DFT results

We ran DFT-r2SCAN on Ba5CaSi2O2 (Imm2) and found that its mean nearest-neighbour (NN) distance of barium for a coordination number of 2 is 2.727 Å.